compound  space group  system  theory  remark  result
F penetration into NiSi(111) (Ni/Si termination)  -  cell axes with b < a < c, weakest-bound atom of 10.4 F/nm² adsorbed (8 per cell), the other adatoms kept on the surface, from the most stable site within the top 2.15 Å to the most stable site 2.15–4.3 Å below the surface  r2SCAN+rVV10 on rescaled rev-vdW-DF2 geometries  not checked against measurements; metastable, as a structure with another adatom moved lies lower; the saddle leads to a state with a displaced host atom; not the effective barrier, as the route passes a lower minimum that would trap the atom  transition-state energy relative to the initial state, excluding zero-point energy 0.31 eV
diffusion of the pair of substitutional Sb and a vacancy on Si sites along the (211) twin boundary in C11b MoSi2  -  -  r²SCAN  not checked against measurements  Em along [12̄0] 2.01 eV; Em along [215̄] 2.01 eV; lowest-direction migration energy relative to bulk 1.04 eV
oxygen-vacancy–hydrogen complex near the interface of Al₂O₃-capped GaN(0001)  -  depth 1.1 Å in a-Al₂O₃ from interface 2 with the N face (0001̄) of GaN  r²SCAN  one site in one model; one charge is only metastable; the passivant doesn't stay bonded at the defect; the defect moves or rebonds away from this site; includes a wider rearrangement of the stack; its depth differs with its charge; the same calculation in HSE06 missed its lab check  E(+3/+2) − EV, with EV of GaN 3.05 eV
amorphous In-Ga-Zn oxide (In:Ga:Zn = 4:1:1)  -  O atom (bonded to 4 In at 2.05 to 2.53 Å), defect-free, quenched sample 7  LAK on r2SCAN geometries  such values missed their lab check; a learned potential made the glass  nuclear quadrupole coupling constant C_Q of ¹⁷O -2.98 MHz
polar Pca2₁ phase of HfO₂ with 9.38 cat.% Y and 9.38 cat.% V  -  zero external stress, random alloy modelled by one Hf₂₆Y₃V₃O₆₄ SQS  HSE  not checked against measurements; the polar phase is strongly distorted; uncertain, as one strain is very soft  Hill bulk modulus, BH 131 GPa; shear modulus (Voigt–Reuss–Hill average) 44 GPa
SiH₃N(CH₃)₂ + PH₃ → CH₃N(CH₃)SiH₂PH₂ + H₂ (gas-phase protonolysis)  -  -  ωB97X-D3(BJ)  -  ΔS_rxn at 298 K and 1 bar -35.6 J/(mol K); ZPE contribution to the enthalpy of reaction -9.7 kJ/mol
outward phosphorus transport at the (111)-oriented rhodium surface  -  1.8 P/nm², subsurface (2.15–4.3 Å) → surface, most stable sites  RPBE on rescaled rev-vdW-DF2 geometries  not checked against measurements; the saddle leads to a state with a displaced host atom  overall ΔE‡ (no ZPE correction) 0.71 eV
gaseous W(O)H2  -  name: dihydridooxotungsten  binary-encounter-Bethe (BEB) theory on G0W0 levels//ωB97X-D3(BJ)  not checked against measurements  total electron impact ionisation cross-section at 70 eV 7.74 Å²; total electron impact ionisation cross-section at 100 eV 7.54 Å²; total electron impact ionisation cross-section at 200 eV 6.06 Å²; total electron impact ionisation cross-section at 500 eV 3.61 Å²; total electron impact ionisation cross-section at 1000 eV 2.21 Å²
abstraction InCl₃(g) + GeH₃(g) → InCl₂(g) + GeH₃Cl(g)  -  -  transition-state theory with Eckart tunneling on CCSD(T)//ωB97X-D3(BJ)  this method's rates of abstraction were about tenfold off measurements; overstated, as the saddle lies below the reactants; its basis overbinds saddles with such heavy atoms, so the barrier is probably too low  log10 k_HPL at 100 °C (k in cm³/molecule/s) -13.3; log10 k_HPL at 200 °C (k in cm³/molecule/s) -13.2; log10 k_HPL at 300 °C (k in cm³/molecule/s) -13.2; log10 k_HPL at 400 °C (k in cm³/molecule/s) -13.2
amorphous InGaZnO_x (In/Ga/Zn molar ratio 1/3/6)  -  O atom (bonded to 1 Ga and 3 Zn; 3.55 Å from the defect) at an O vacancy (charge +2; the missing O was bonded to 2 Ga and 2 Zn; nearest metals Zn at 2.1 Å, Ga at 2.5 Å, Zn at 2.5 Å, Ga at 3.3 Å and Ga at 3.3 Å)  LAK on r2SCAN geometries  such values missed their lab check; a learned potential made the glass; includes a lasting rearrangement of the glass  nuclear quadrupole coupling constant C_Q of ¹⁷O -2.85 MHz
wurtzite aluminum nitride  #186  Zn-for-Al substitution, charge +1, spin 1, about Cs symmetry, nucleus: Al with 4 N at 1.88 to 1.89 Å, 3.74 Å from the atom with the most spin, mean of 2 alike  PBEsol on HSE06 geometries  the isotropic part lacks core polarization  isotropic component of the aluminum-27 hyperfine interaction -3.04 MHz; axial part b of the aluminum-27 hyperfine interaction (A∥ = A_iso + 2b) 0.87 MHz
zinc-blende ZnS  F-43m  interstitial H, charge +1, C3v symmetry, local vibrational mode: the highest of 4 found about its light atoms, mainly a stretch of S-H  r²SCAN  -  fractional contribution of the defect's hydrogen atom to the kinetic energy of the mode 0.97; mode kinetic energy fraction on S at 1.34 Å from the defect's H 0.03; angle between ⟨111⟩ and the displacement of the defect H atom 0 degrees
Al(C₂H₅)(dmap)* → Al(C₂H₅)* + dmap* step on the Al-terminated (101̄1) facet of Ni₂Al₃  -  dmap: 1-dimethylamino-2-propoxide  harmonic transition-state theory on RPBE//rev-vdW-DF2  DFT didn't follow the whole path  log10 k_fwd (s⁻¹) at 200 °C 4.5; log10 k_fwd (s⁻¹) at 300 °C 6.0; log10 k_fwd (s⁻¹) at 400 °C 7.0; log10 of the reverse rate constant in s⁻¹ at 300 °C, per site at unit coverages 3.2
gas-phase protolytic ligand exchange between HfCl₄ and HN(CH₃)₂ forming Hf(N(CH₃)₂)Cl₃ and HCl  -  -  transition-state theory with Eckart tunneling on ωB97M-V//ωB97X-D3(BJ)  this method missed its lab check on rates  log10(k∞/k_coll) at 100 °C -12.3; log10(k∞/k_coll) at 200 °C -10.6; log10(k∞/k_coll) at 300 °C -9.5; log10(k∞/k_coll) at 400 °C -8.7
α-quartz GeO2  P3121  La migration by the interstitial mechanism, path: the lowest for long-range travel along one line, charge +3  HSE  a rival form or path lies close; depends on the cell's size; not checked against measurements  pressure derivative of the migration barrier, dE_m/dP -1.5 Å^3; ∂Em/∂ε_biax in the (001) plane, tensile strain positive -18 meV/%; minimum strain derivative of the migration barrier over orientations, uniaxial stress along [100] (tensile strain positive) -97 meV/%; largest (most positive) strain coefficient of the migration energy among orientations, under uniaxial tension along [100] 39 meV/%
ordered Mg₀.₁₂₅Zn₀.₈₇₅Se  #216  interstitial P atom, atomically ordered alloy  G0W0@r2SCAN + r2SCAN relaxation energies  a lower state may be missing; the guest may have taken a host atom's site; a charge may not be stable; an unsure finite-size correction; the host's gap may be too narrow; not converged with the cell's size; not checked against measurements  trap level Et − Ev (3+/+) 0.41 eV
a-Al₂SiO₅  -  reaction Al-O + H2 → Al-H + H-O of one molecule with one Al-O bond, one typical site with d(Al–O) = 1.87 Å, CN(attacked Al) = 5 O, CN(leaving O) = 4 Al, ∠Al–O–Al = 84°, 123° and 138° to this bond  rev-vdW-DF2 on r2SCAN+rVV10 geometries  the same calculation in r2SCAN+rVV10 missed its lab check on reaction energies; a learned potential made the glass; other bonds change too; the search is unsure in glasses with a metal  energy of reaction from the separated gas molecule and glass, negative when energetically favored 2.23 eV
gas-phase dissociation NiMe2(cod)⁻ → NiMe(cod) + CH3⁻  -  cod: 1,5-cyclooctadiene  ωB97M-V//ωB97X-D3(BJ)  not checked against measurements; the double hybrid and the other functionals disagree  D(0 K) 2.23 eV
Ga7AlAs8  F-43m  W on Ga's site, an ordered alloy, on the 4a site with 4 As neighbours at a mean 2.46 Å  r²SCAN  this charge state isn't settled  Bader charge of the W atom in charge state 0 0.87 e
the reactant complex of the gas-phase ligand exchange In(CH3)2F + Al(CH3)3 → In(CH3)3 + Al(CH3)2F  -  singlet  ωB97X-D3(BJ)  -  In-F bond length (bond that breaks during the reaction) 1.98 Å; Mayer bond order of the In–F bond broken in the reaction 0.78; Al-C bond length (bond that breaks during the reaction) 2.17 Å; Mayer bond order of the Al–C bond broken in the reaction 0.59; In–C distance (bond formed in the reaction) 2.31 Å; Mayer bond order of the new In–C bond made by the reaction 0.52
amorphous SiO₂ with 4.1 OH/nm²  -  band of the O-H stretch of hydrogen-bonded OH bonded to Si (the lower in wavenumber of 2 such; one mode per cell) at the reacting site before the step O-H* + SiMe3(NC4H8) → O-SiMe2(NC4H8)* + CH4, 1.5 nm² per periodic cell  r2SCAN+rVV10  one small patch, and a learned potential made the glass  mean bond distance of the stretching bonds 0.973 Å; bond-parallel Cartesian force constant k∥ between the two bonded atoms 42.7 eV/Å²; H···O hydrogen-bond length 1.70 Å
ScF3(100) at its sixfold site  -  reaction Sc* + 3 F* + 3 HNMe2(g) → Sc vacancy + Sc(NMe2)3(g) + 3 HF(g) at a top Sc atom (originally bonded to 6 F), 1.62 nm² cell  RPBE//r2SCAN+rVV10  r2SCAN+rVV10 missed its lab check on which materials etch; includes a rearrangement of the surface; the vacancy's form may be peculiar to r2SCAN+rVV10  energy change of the overall reaction per etched atom 8.47 eV
clean monoclinic HfO₂(1̄11) surface  -  one impact of a neutral 25 eV N atom, incidence: normal, impact parameters: 0.80 Å (O, 1.2 Å deep) and 1.59 Å (Hf, 1.2 Å deep), slab temperature: 0 K, depth origin: topmost host atom, positive downward  r2SCAN molecular dynamics  the total energy wasn't well conserved; one trajectory, not a mean  rise in potential energy 18.6 fs into the simulation 9.19 eV; rise in potential energy 23.1 fs into the simulation 5.68 eV; rise in potential energy 64.1 fs into the simulation 14.30 eV; rise in potential energy 130.4 fs into the simulation 11.36 eV; rise in potential energy 230.6 fs into the simulation 9.40 eV; rise in potential energy 373.3 fs into the simulation 7.53 eV
bixbyite Y₂O₃(111) − 1.5 O/nm² + 1.5 S/nm² (exchange on the bare surface)  -  1.94 nm² slab cell  HSE06//r2SCAN+rVV10  -  E_vac(modified) − E_vac(unmodified), each relative to the potential deep in the slab 1.01 eV
the reaction TiBr4(g) + 8 SiH2I2(g) → TiSi2(s) + 4 SiI4(g) + 2 SiBr2(g) + 8 H2(g)  -  -  optB88-vdW//rev-vdW-DF2  this method missed its lab check, putting depositions too far uphill  ΔE_elec of reaction 2.90 eV; Gibbs reaction energy at 200 °C, all gases at 1 bar each 0.47 eV; Gibbs reaction energy at 300 °C, all gases at 1 bar each 0.04 eV; Gibbs reaction energy at 400 °C, all gases at 1 bar each -0.42 eV
fluorinated (101̄0) facet of wurtzite-phase ZnO carrying 11.9 F per square nanometre  -  ligand transfer F* + TiBr4 → Br* + TiFBr3, which hands Br to a top Zn atom (originally bonded to 4 F and 1 O), 1.34 nm² slab cell  r2SCAN+rVV10  the surface is metastable, as it has a lower form  equilibrium length of the newly formed Br-Zn bond in the optimized product structure 2.42 Å
amorphous GaZnO_x (Ga/Zn = 5/1)  -  Ga atom (neighbours O at 1.82, 1.82, 1.88 and 1.88 Å; nearest metal Ga at 3.03 Å; 3.62 Å from the defect) at an O vacancy holding two H (charge +1; as two H on metals; the missing O was bonded to 2 Ga and 1 Zn; nearest metals Ga at 1.8 Å, Ga at 2.2 Å, Zn at 2.3 Å, Ga at 2.9 Å and Ga at 3.2 Å)  HSE06 on r2SCAN geometries  a learned potential made the glass; the structure isn't a minimum in HSE06; this form is never the stable one in HSE06  s-orbital spin population in the atom's PAW sphere 0.000 electrons; p spin population ρp inside the atom's PAW sphere 0.000 electrons; local d spin magnetization in the PAW sphere 0.000 electrons
HfZrO4  Pc  C on O's site next to Y on Zr's site, polar orthorhombic phase, Hf and Zr in alternate (001) planes, charge +2, at a 4-fold site of O, C1 symmetry, local vibrational mode: the highest of 2  r²SCAN  -  fractional contribution of the defect's carbon atom to the kinetic energy of the mode 0.60; kinetic energy distribution (KED) fraction for the more strongly contributing of 2 O atoms located 1.39 Å from the defect C 0.20; KE(O)/KE(mode) for O at 1.39 Å from defect C (lower ratio of 2 such atoms) 0.19
Si₄₀C₄₄H₆₀ model of a-SiC:H at 42 at% H  -  reaction Si-Si + H2S → Si-SH + H-Si of one molecule with one Si-Si bond, at one 2.21 Å bond picked for a low transition state, with the attacked Si bonded to 1 H, 2 C and 1 Si, and the leaving Si to 3 C and 1 Si at angles of 88°, 100° and 115° to the bond  PBE0-D3(BJ) on r2SCAN+rVV10 geometries  the glass is a bond-switching model  computed electronic gap of the cell at k = 0 before the gas molecule enters 4.32 eV; computed band gap Eg of the simulation cell (Γ point, pre-reactive complex) 4.34 eV
Mo(acac)3* ⟶ Mo(CH₃C(O)CC(CH₃)O)(acac)2* + H* over Mo(110) at a precoverage of 9.1 O nm⁻²  -  1.75 nm² cell, acac: acetylacetonate  rev-vdW-DF2  the barrier may be too high, as the path starts above the reactants' lowest state  d(C–H) at the transition state for the bond being cleaved 1.43 Å; ν‡ (magnitude of the imaginary frequency, fixed slab) 843 cm^-1; Bader charge on the adsorbate in the transition state (net) -1.44 e; ZPE correction to the forward barrier -0.20 eV
RuCl₄···CH₃CH(CH₃)OH reactant complex on the gas-phase protonolysis pathway to Ru(CH₃CH(CH₃)O)Cl₃ + HCl  -  multiplicity = 1  ωB97M-V//ωB97X-D3(BJ)  not checked against measurements; a ground state's spin is unsure  relative enthalpy ΔH at 298 K (isolated reactants taken as zero) -72.7 kJ/mol
gaseous Rh(MeCp)(C4H6)  -  name: (butadiene)(methylcyclopentadienyl)rhodium  G0W0@ωB97X-D3(BJ)//ωB97X-D3(BJ)  not checked against measurements  ionisation energy of occupied level 13, counted from the highest, degenerate levels grouped 14.9 eV; ionisation energy of occupied level 14, counted from the highest, degenerate levels grouped 16.5 eV; ionisation energy of occupied level 15, counted from the highest, degenerate levels grouped 16.8 eV; ionisation energy of occupied level 16, counted from the highest, degenerate levels grouped 17.5 eV; ionisation energy of occupied level 17, counted from the highest, degenerate levels grouped 18.0 eV; ionisation energy of occupied level 18, counted from the highest, degenerate levels grouped 20.3 eV